First-principles data

WC predicts that W substituting for V in ScAgV2O7 (C2) (1 in 6) has a net spin magnetization integrated over the cell of 1 μB and a maximum site-projected spin moment of 0.742 μB.